{"formula": "TaGe₂Sb", "sg": "R3m, no. 160", "xc": "PBEsol", "theoretical density [g/cm^3]": 9.220, "average distance from each atom to its closest neighbor [Å]": 2.635, "cell length a [Å]": 3.672, "c lattice constant [Å]": 20.73, "mean Ta-site bond distance (CN = 7) [Å]": 2.760}
{"formula": "Sc3GaN4", "sg": "P-3m1", "xc": "PBEsol", "theoretical density [g/cm^3]": 4.269, "average distance from each atom to its closest neighbor [Å]": 2.097, "cell length a [Å]": 3.633, "c lattice constant [Å]": 17.74, "mean Sc-site bond distance (CN = 4) [Å]": 2.121}
{"formula": "Ga3As2Sb", "sg": "I-4m2", "xc": "PBEsol", "theoretical density [g/cm^3]": 5.412, "average distance from each atom to its closest neighbor [Å]": 2.499, "cell length a [Å]": 4.126, "c lattice constant [Å]": 17.33, "mean Ga-site bond distance (CN = 4) [Å]": 2.520}
{"formula": "LaSi2", "sg": "I4/mmm", "experiment": "LaSi2 (I41/amd): density 5.14 g/cm³ (X-ray)", "xc": "r2SCAN", "theoretical density [g/cm^3]": 4.136, "average distance from each atom to its closest neighbor [Å]": 2.466, "cell length a [Å]": 4.371, "c lattice constant [Å]": 8.198, "mean first-shell distance at the Si site [Å]": 2.199}